First-principles data

WMoSb2Cl2 [P-6m2] by rev-vdW-DF2 → DOS within ~0.2 eV of EF 0.865 states/eV per atom